sodium dimolybdate [P-1]
functional: DFT (r2SCAN)
E above hull: 45 meV per atom
cohesive energy Ec: 5.19 eV per atom
ρ: 3.13 g cm⁻³
measured: Na2Mo2O7 (orthorhombic, Cmce): density = 3.53 g/cm³

Cs3MnCl7 [P4/mbm]
functional: r2SCAN+U+rVV10
formation energy from the elements: -1.78 eV per atom

Cu2GeF6 [P42/mnm]
functional: DFT (r2SCAN)
interband transition threshold: 6.63 eV
solar absorptance αs (opaque): 92 %
T_vis of a 10 nm film: 89 %
width of the energy range where the principal components of Re ε differ in sign: 0.00 eV
average interband contribution to Im(ε) in the 800–2500 nm range: 0.91

Sc5TiNi6 [Immm]
functional: DFT (r2SCAN)
ρλ along the worst axis: 11.7 ×10⁻¹⁶ Ω m²

La2AgInS5 [Cmc21]
functional: DFT (r2SCAN)
Vzz at the Ag nucleus: -3.94 ×10²¹ V/m²
EFG asymmetry (Ag): 0.76
Vzz at the In nucleus: 3.59 ×10²¹ V/m²
EFG asymmetry (In): 0.17
magnitude of e²qQ/h at the In site: 66.9 MHz
In NQR frequency ν_NQR (highest line): 11.1 MHz

Ba2TiO3(TeO3) [R3]
functional: DFT (r2SCAN)
shear modulus: 20.1 GPa
elastic modulus: 54.8 GPa
lateral contraction ratio ν: 0.36
ρ: 5.97 g cm⁻³
inverse volume compressibility: 64.5 GPa
universal anisotropy index (5G_V/GR + KV/KR − 6): 9.9

CaLaAuGa [F-43m]
functional: DFT (r2SCAN)
lightness (L*): 83
CIELAB a*: -2
CIE b*: 1
chroma in the CIE L*a*b* colour space: 3

pyrochlore bismuth pyrotitanate
functional: DFT (r2SCAN)
E above hull: 56 meV per atom
cohesive energy Ec: 5.45 eV per atom
ρ: 7.56 g cm⁻³
formation energy E_f calculated with spin–orbit coupling (SOC): -2.280 eV per atom

PdCu2AgAu [C2/m]
functional: DFT (r2SCAN)
DOS(EF): 0.29 per eV per atom

CsVO2(SeO3) [P21]
functional: r2SCAN shifted to the HSE06 gap
direct absorption edge (α = 1 μm⁻¹): 4.53 eV
calculated onset–gap separation (E_onset − E_gap): 0.03 eV
direct absorption edge (α = 10 μm⁻¹): 4.58 eV
absorption coefficient at 589 nm from direct transitions: 0.00 per μm
ideal solar cell efficiency for a 0.5 μm thick absorber with direct absorption only: 0.0 %

CrNi5Pt6 [Immm]
functional: DFT (r2SCAN)
formation energy from the elements: -0.18 eV per atom

TiMn4Al3 [P4/mmm]
functional: DFT (r2SCAN)
bulk elastic modulus: 91 GPa